Calculated properties

Compound, Symmetry, Case, Method, Result
orthorhombic Al3 As2 Sb1, #44, -, DFT (PBEsol), lowest Γ-point phonon frequency excluding acoustic modes (imaginary reported as negative) 70.88 1/cm
rhombohedral As2 Ga1 Sb1, #160, -, DFT (PBEsol), lowest Γ-point phonon frequency excluding acoustic modes (imaginary reported as negative) 25.89 1/cm
cubic Y-Al compound YAl2, #227, pressure: 2 GPa, DFT (r2SCAN), lowest Γ-point phonon frequency excluding acoustic modes (imaginary reported as negative) 170.4 1/cm
H2FeO2, -, "sheet, +0.5% biaxial strain in its plane", DFT (PBEsol), lowest Γ-point phonon frequency excluding acoustic modes (imaginary reported as negative) 232.2 1/cm
trigonal magnesium cadmium telluride (MgCdTe2), #156, -, DFT (r2SCAN), lowest Γ-point phonon frequency excluding acoustic modes (imaginary reported as negative) 34.71 1/cm; mean electronic dielectric constant ε_∞ 6.017; direction-averaged n(0) 2.453
cubic palladium telluride (PdTe2), #205, pressure: 1 GPa, DFT (PBE), lowest Γ-point phonon frequency excluding acoustic modes (imaginary reported as negative) 43.69 1/cm
2H-WSe2, #194, pressure: 1 GPa, PBE+D3(BJ), lowest Γ-point phonon frequency excluding acoustic modes (imaginary reported as negative) 29.27 1/cm; mean electronic dielectric constant ε_∞ 13.37
rhombohedral cadmium zinc telluride (CdZnTe2), #160, "biaxial ε_∥ = -2%, (0001) plane", DFT (PBE), lowest Γ-point phonon frequency excluding acoustic modes (imaginary reported as negative) 33.81 1/cm
tetragonal hafnium titanium nitride (HfTiN2), #123, "biaxial ε_∥ = +1.5%, (001) plane", PET-OMat-S (machine-learned potential), lowest Γ-point phonon frequency excluding acoustic modes (imaginary reported as negative) 193.8 1/cm
t-Te, -, +0.8% [1-100] uniaxial strain, r2SCAN+D3(BJ), lowest Γ-point phonon frequency excluding acoustic modes (imaginary reported as negative) 88.81 1/cm
orthorhombic Al4 As3 Sb1, #38, -, SevenNet-l3i5 (machine-learned potential), lowest Γ-point phonon frequency excluding acoustic modes (imaginary reported as negative) 64.90 1/cm
CsPbBr2Cl, P4/mmm, +2% biaxial strain in the (110) plane, DFT (LDA), lowest Γ-point phonon frequency excluding acoustic modes (imaginary reported as negative) -36.04 1/cm
cubic Ti-Nb-Li compound TiNb3Li4, #229, "biaxial ε_∥ = -2%, (111) plane", MACE-MPA-0 (machine-learned potential), lowest Γ-point phonon frequency excluding acoustic modes (imaginary reported as negative) 35.18 1/cm
aluminum nitride (AlN), -, +1.6% [0001] uniaxial strain, DFT (PBE), lowest Γ-point phonon frequency excluding acoustic modes (imaginary reported as negative) 231.5 1/cm
tetragonal barium zirconium lead oxide (Ba2ZrPbO6), #123, -, SevenNet-l3i5 (machine-learned potential), lowest Γ-point phonon frequency excluding acoustic modes (imaginary reported as negative) -46.27 1/cm
hafnium tantalum selenide (HfTaSe4), -, "nanosheet, +3% equibiaxial in-plane strain", DFT (r2SCAN), lowest Γ-point phonon frequency excluding acoustic modes (imaginary reported as negative) 58.85 1/cm
tetragonal lead titanium tin oxide (Pb2TiSnO6), #123, -, DFT (PBE), lowest Γ-point phonon frequency excluding acoustic modes (imaginary reported as negative) -248.5 1/cm
rhombohedral GeSe, -, -, DFT (PBE), lowest Γ-point phonon frequency excluding acoustic modes (imaginary reported as negative) 98.07 1/cm
BiTaO4, Cmmm, -, DFT (PBE), lowest Γ-point phonon frequency excluding acoustic modes (imaginary reported as negative) -122.5 1/cm
CdHgZnTe3, P3m1, -, DFT (r2SCAN), lowest Γ-point phonon frequency excluding acoustic modes (imaginary reported as negative) 22.30 1/cm
monoclinic scandium gallium nitride (Sc7GaN8), #12, -, PET-OMat-S (machine-learned potential), lowest Γ-point phonon frequency excluding acoustic modes (imaginary reported as negative) 91.71 1/cm
trigonal Mo1 S1 Te3 W1, #156, shear strain of +1.2% between the [11-20] and [0001] directions, rVV10, lowest Γ-point phonon frequency excluding acoustic modes (imaginary reported as negative) 21.78 1/cm
Zn2SnSiO6, R3, -, rigid-ion Morse (force field), lowest Γ-point phonon frequency excluding acoustic modes (imaginary reported as negative) 139.2 1/cm
tetragonal magnesium copper selenide (MgCu2Se2), #115, -, PBE+D3(BJ), lowest Γ-point phonon frequency excluding acoustic modes (imaginary reported as negative) 37.51 1/cm